First-principles data

GGA-PBEsol gives AlCoFeMnSc2 (space group P2/m) (superlattice period 2 + 2) a net spin moment of 0.43 Bohr magnetons per atom.
r2SCAN+rVV10 predicts that SnZr3 (space group P63/mmc) (remark: doubtful: it includes the strain energy of another functional's geometry) has a heat of formation of -0.42 eV atom⁻¹.
GGA-PBEsol gives Pd2Si (space group Fm-3m) a compression modulus of 182 GPa.
AM05 gives RhW (space group Pmma) a calculated E_g of 0.00 eV. In experiments on RhW (phase not stated), the band gap is 0 eV (a metal, no gap).
LDA predicts that ZrTiSiGe (space group Pmmm) (1 + 1 superlattice) has a V/N of 16.2 Å³ per atom.
GGA-PBEsol gives Co3Pt (space group P4/mmm) a longitudinal sound velocity v_l (polycrystalline) of 5.549 km/s, a polycrystalline transverse sound velocity of 3.003 km/s and a Debye characteristic temperature from elastic data of 439.0 K.
revTPSS gives S2Sc3Si (space group Immm) (remark: doubtful: it includes the strain energy of another functional's geometry) a heat of formation of -1.61 eV atom⁻¹.
PET-OMAD-S (machine-learned potential) predicts that CdSiSr2 (space group Amm2) has a shear modulus (VRH average) of 19.51 GPa, a Young's modulus (Voigt–Reuss–Hill average) of 48.71 GPa, an ω_max(Γ) of the simulation cell of 231.3 cm^-1, an isotropic Poisson ratio (VRH) of 0.248, a longitudinal sound velocity v_l (polycrystalline) of 3.679 km/s and a polycrystalline transverse sound velocity of 2.129 km/s.
r²SCAN predicts that FeMnNi4Pt2 (space group P-4m2) (superlattice period 1 + 1) has a net spin moment of 1.31 Bohr magnetons per atom.
PET-OMAD-S (machine-learned potential) predicts that Ir2SnZr (space group Cmcm) has a heat of formation of -0.57 eV atom⁻¹.
rev-vdW-DF2 predicts that RhV (space group Cmmm) (remark: doubtful: it includes the strain energy of another functional's geometry) has a heat of formation of -0.41 eV atom⁻¹.
rMS-RPBEl gives Au3Hf2Rh (space group P4mm) a V/N of 17.5 Å³ per atom.
TASK predicts that CaCsMgRbSb2 (space group Pmm2) (superlattice period 1 + 1) (remark: doubtful) has a hole effective mass m_h* harmonically averaged over directions of 1.001 m₀.
GGA-PBEsol predicts that Ni6PdPt (space group P-3m1) (superlattice period 2 + 2) has a net spin moment of 0.55 Bohr magnetons per atom.
r²SCAN predicts that CGe3Si (space group Imm2) has a heat of formation of 0.36 eV atom⁻¹.
r²SCAN gives AlCd4GaMg2 (space group C2/m) (superlattice period 2 + 2) (remark: doubtful: the cells may differ in a second way, such as a distortion that only some of them made, so their differences needn't come from the stated change) a density of states N(E) averaged over approximately E_F ± 0.4 eV of 0.265 states/eV per atom.